Simulation summary

DLPNO-CCSD(T)/CBS//B3LYP-D4 plus ωB97M-V/SMD solvation gives the aqueous reaction H3PO4 + Si(OH)3(OSi(OH)(OSi(OH)3)2) → Si(OH)(OSi(OH)3)2(OP(O)(OH)2) + Si(OH)4 (pure water as a continuum only, non-dissociated solutes at 1 mol/L) (remark: checked against only a few measurements) a ΔG of reaction (25 °C) of 3.0 kJ mol⁻¹.
LC-ωPBE-D3(BJ)/SMD//B3LYP-D4 gives the aqueous reaction H2O2 + AlCl2(SbH2)(H2O) → H2O + AlCl2(OSbH2)(H2O) (undissociated molecules at 1 mol/L in pure water, no explicit solvent) (remark: checked against only a few measurements) a ΔG of reaction (25 °C) of -434.1 kJ mol⁻¹.
ωB97M-V/SMD//B3LYP-D4 predicts that the aqueous reaction H2O + [SiF3(OAl(OH)3)]⁻ → SiF3(OH) + [Al(OH)4]⁻ (undissociated molecules at 1 mol/L in pure water, no explicit solvent) (remark: checked against only a few measurements) has a ΔG of reaction (25 °C) of 41.5 kJ mol⁻¹ and a ΔrE (electronic) of 60.5 kJ mol⁻¹.
PBE0-D3(BJ)/SMD//B3LYP-D4 predicts that the aqueous reaction H3PO4 + Al(OH)2(NHAlCl2(H2O))(H2O) → P(O)(OH)2(OAlCl2(H2O)) + Al(OH)2(NH2)(H2O) (pure water as a continuum only, non-dissociated solutes at 1 mol/L) (remark: checked against only a few measurements) has a ΔG of reaction (25 °C) of -53.9 kJ mol⁻¹.
PBE0-D3(BJ)/SMD//B3LYP-D4 predicts that the aqueous reaction H3PO4 + Sc(OH)2(NHScF(OH)(H2O))(H2O) → ScF(OH)(OP(O)(OH)2)(H2O) + Sc(OH)2(NH2)(H2O) (pure water as a continuum only, non-dissociated solutes at 1 mol/L) (remark: checked against only a few measurements) has a ΔG of reaction (25 °C) of -96.3 kJ mol⁻¹.
LC-ωPBE-D3(BJ)/SMD//B3LYP-D4 predicts that the aqueous-phase process Si(OH)3(OCH2CH3) + H3PO4 → CH3CH2OH + Si(OH)3(OP(O)(OH)2) (pure water as a continuum only, non-dissociated solutes at 1 mol/L) (remark: checked against only a few measurements) has a ΔG of reaction (25 °C) of -3.3 kJ mol⁻¹.
r²SCAN-D4/SMD//B3LYP-D4 predicts that the aqueous reaction Br2 + AlCl2(AsH2)(H2O) → AsH2Br + AlBrCl2(H2O) (undissociated molecules at 1 mol/L in pure water, no explicit solvent) (remark: checked against only a few measurements) has a ΔG of reaction (25 °C) of -249.0 kJ mol⁻¹.
DLPNO-CCSD(T)/CBS//B3LYP-D4 plus ωB97M-V/SMD solvation predicts that H2O + Hf(NH2)3(NHHf(NH2)3) → Hf(NH2)4 + Hf(OH)(NH2)3 (in water) (pure water as a continuum only, non-dissociated solutes at 1 mol/L) (remark: checked against only a few measurements) has a ΔG of reaction (25 °C) of -56.2 kJ mol⁻¹.
ωB97M-V/C-PCM//B3LYP-D4 predicts that the aqueous reaction HCl + Ga(OH)2(OGaCl2(H2O))(H2O) → GaCl3(H2O) + Ga(OH)3(H2O) (undissociated molecules at 1 mol/L in pure water, no explicit solvent) (remark: checked against only a few measurements) has a ΔG of reaction (25 °C) of -7.6 kJ mol⁻¹.
ωB97M-V/C-PCM//B3LYP-D4 predicts that the aqueous reaction H2O + Si(OH)3(Ge(SiH3)3) → Si(OH)4 + GeH(SiH3)3 (undissociated molecules at 1 mol/L in pure water, no explicit solvent) (remark: checked against only a few measurements) has a ΔG of reaction (25 °C) of -103.2 kJ mol⁻¹.
DLPNO-CCSD(T)/CBS//B3LYP-D4 plus ωB97M-V/SMD solvation gives the reaction HOCl + GeH4 → HCl + GeH3(OH) in aqueous solution (pure water as a continuum only, non-dissociated solutes at 1 mol/L) (remark: checked against only a few measurements) a ΔG of reaction (25 °C) of -275.1 kJ mol⁻¹.
r²SCAN-D4/SMD//B3LYP-D4 gives the aqueous reaction Si(OH)3(N(CH3)(SiH3)) + H2O → SiH3(NHCH3) + Si(OH)4 (undissociated molecules at 1 mol/L in pure water, no explicit solvent) (remark: checked against only a few measurements) a ΔG of reaction (25 °C) of -48.2 kJ mol⁻¹.
PBE0-D3(BJ)/SMD//B3LYP-D4 gives the reaction HBr + Cd(OH)(TeH)(H2O)2 → CdBr(OH)(H2O)2 + TeH2 in aqueous solution (pure water as a continuum only, non-dissociated solutes at 1 mol/L) (remark: checked against only a few measurements) a ΔG of reaction (25 °C) of -28.5 kJ mol⁻¹.
DLPNO-CCSD(T)/CBS//B3LYP-D4 plus ωB97M-V/SMD solvation predicts that H3PO4(aq) + Zr(OH)3(OSiF3)(aq) → SiF3(OP(O)(OH)2)(aq) + Zr(OH)4(aq) (pure water as a continuum only, non-dissociated solutes at 1 mol/L) (remark: checked against only a few measurements) has a ΔG of reaction (25 °C) of 50.3 kJ mol⁻¹.
ωB97M-V/SMD//B3LYP-D4 gives the reaction NH2OH + SiH(SiH3)(OSiH3)2 → SiH(ONH2)(OSiH3)2 + SiH4 in aqueous solution (pure water as a continuum only, non-dissociated solutes at 1 mol/L) (remark: checked against only a few measurements) a ΔG of reaction (25 °C) of -121.4 kJ mol⁻¹ and a ΔrE (electronic) of -125.4 kJ mol⁻¹.
r²SCAN-D4/SMD//B3LYP-D4 gives H2O + Si(OH)3(Si(GeH3)(SiH3)2) → Si(OH)4 + SiH(GeH3)(SiH3)2 (in water) (pure water as a continuum only, non-dissociated solutes at 1 mol/L) (remark: checked against only a few measurements) a ΔG of reaction (25 °C) of -110.4 kJ mol⁻¹.
r²SCAN-D4/SMD//B3LYP-D4 predicts that the aqueous reaction NH2OH + SiH(SiH3)2(OSiH3) → Si(ONH2)(SiH3)2(OSiH3) + H2 (undissociated molecules at 1 mol/L in pure water, no explicit solvent) (remark: checked against only a few measurements) has a ΔG of reaction (25 °C) of -70.3 kJ mol⁻¹.
ωB97M-V/SMD//B3LYP-D4 gives the step B(NH2)2(NHB(NH2)2) + H2O → B(NH2)3 + B(OH)(NH2)2 in aqueous medium (pure water as a continuum only, non-dissociated solutes at 1 mol/L) (remark: checked against only a few measurements) a ΔG of reaction (25 °C) of -46.8 kJ mol⁻¹ and a ΔrE (electronic) of -21.9 kJ mol⁻¹.
r²SCAN-D4/SMD//B3LYP-D4 gives the reaction SiF(OH)2(CH3) + H2O2 → SiF(OH)2(OCH3) + H2O in aqueous solution (pure water as a continuum only, non-dissociated solutes at 1 mol/L) (remark: checked against only a few measurements) a ΔG of reaction (25 °C) of -318.2 kJ mol⁻¹.
r²SCAN-D4/SMD//B3LYP-D4 predicts that H2O + Si(OH)3(Si(GeH3)2(SiH3)) → Si(OH)4 + SiH(GeH3)2(SiH3) (in water) (pure water as a continuum only, non-dissociated solutes at 1 mol/L) (remark: checked against only a few measurements) has a ΔG of reaction (25 °C) of -109.9 kJ mol⁻¹.
LC-ωPBE-D3(BJ)/SMD//B3LYP-D4 predicts that the reaction H2O2 + GeF(OH)(SiH3)2 → H2O + GeF(OH)(SiH3)(OSiH3) in aqueous solution (pure water as a continuum only, non-dissociated solutes at 1 mol/L) (remark: checked against only a few measurements) has a ΔG of reaction (25 °C) of -448.9 kJ mol⁻¹.
ωB97M-V/SMD//B3LYP-D4 predicts that the reaction NH2OH + GeH(GeH3)3 → GeH(GeH3)2(ONH2) + GeH4 in aqueous solution (pure water as a continuum only, non-dissociated solutes at 1 mol/L) (remark: checked against only a few measurements) has a ΔG of reaction (25 °C) of 17.8 kJ mol⁻¹ and a ΔrE (electronic) of 29.8 kJ mol⁻¹.
ωB97M-V/SMD//B3LYP-D4 gives the aqueous reaction H3PO4 + In(OH)2(OInCl2(H2O))(H2O) → P(O)(OH)2(OInCl2(H2O)) + In(OH)3(H2O) (undissociated molecules at 1 mol/L in pure water, no explicit solvent) (remark: checked against only a few measurements) a ΔG of reaction (25 °C) of 1.4 kJ mol⁻¹ and a ΔrE (electronic) of 7.6 kJ mol⁻¹.
PBE0-D3(BJ)/SMD//B3LYP-D4 gives the aqueous reaction S(O)2(OH)(OOH) + H16O2Si10 (SMILES O[Si]1(O)[SiH]2[SiH2][SiH]3[SiH2][SiH]([SiH2]2)[SiH2][SiH]1[SiH2]3) → H2SO4 + H16O3Si10 (SMILES O[Si]1(O)O[SiH]2[SiH2][SiH]3[SiH2][SiH]([SiH2]2)[SiH2][SiH]1[SiH2]3) (pure water as a continuum only, non-dissociated solutes at 1 mol/L) (remark: checked against only a few measurements) a ΔG of reaction (25 °C) of -513.3 kJ mol⁻¹.
DLPNO-CCSD(T)/CBS//B3LYP-D4 plus ωB97M-V/SMD solvation predicts that the aqueous reaction H2O2 + GeF(OH)2(GeH3) → H2O + GeF(OH)2(OGeH3) (undissociated molecules at 1 mol/L in pure water, no explicit solvent) (remark: checked against only a few measurements) has a ΔG of reaction (25 °C) of -362.3 kJ mol⁻¹.
ωB97M-V/C-PCM//B3LYP-D4 gives the reaction H2O2 + Al(OH)2(OAlCl2(H2O))(H2O) → AlCl2(OOH)(H2O) + Al(OH)3(H2O) in water (pure water as a continuum only, non-dissociated solutes at 1 mol/L) (remark: checked against only a few measurements) a ΔG of reaction (25 °C) of 67.3 kJ mol⁻¹.
DLPNO-CCSD(T)/CBS//B3LYP-D4 plus ωB97M-V/SMD solvation predicts that the aqueous reaction SiHF(SiH3)2 + HOCl → HCl + SiHF(SiH3)(OSiH3) (undissociated molecules at 1 mol/L in pure water, no explicit solvent) (remark: checked against only a few measurements) has a ΔG of reaction (25 °C) of -446.7 kJ mol⁻¹.
LC-ωPBE-D3(BJ)/SMD//B3LYP-D4 gives the aqueous reaction SiF2(CH3)(OSiH3) + H2O → SiF2(OH)(CH3) + SiH3(OH) (undissociated molecules at 1 mol/L in pure water, no explicit solvent) (remark: checked against only a few measurements) a ΔG of reaction (25 °C) of 5.9 kJ mol⁻¹.
LC-ωPBE-D3(BJ)/SMD//B3LYP-D4 gives the reaction HF + Al(OH)2(PH2)(H2O) → PH3 + AlF(OH)2(H2O) in aqueous solution (pure water as a continuum only, non-dissociated solutes at 1 mol/L) (remark: checked against only a few measurements; the continuum hydrates HF too weakly) a ΔG of reaction (25 °C) of -142.6 kJ mol⁻¹.
PBE0-D3(BJ)/SMD//B3LYP-D4 predicts that the aqueous reaction H3PO4 + AlCl2(NH2)(H2O) → NH3 + P(O)(OH)2(OAlCl2(H2O)) (undissociated molecules at 1 mol/L in pure water, no explicit solvent) (remark: checked against only a few measurements) has a ΔG of reaction (25 °C) of 3.8 kJ mol⁻¹.
LC-ωPBE-D3(BJ)/SMD//B3LYP-D4 gives the reaction HCl + Ge(GeH3)3(OGeH3) → GeCl(GeH3)3 + GeH3(OH) in aqueous solution (pure water as a continuum only, non-dissociated solutes at 1 mol/L) (remark: checked against only a few measurements) a ΔG of reaction (25 °C) of -61.5 kJ mol⁻¹.
ωB97M-V/C-PCM//B3LYP-D4 gives CH3COOH + SiF3(N(SiH3)2) → SiF3(OC(O)(CH3)) + SiH3(NHSiH3) (aqueous phase) (pure water as a continuum only, non-dissociated solutes at 1 mol/L) (remark: checked against only a few measurements) a ΔG of reaction (25 °C) of -2.3 kJ mol⁻¹.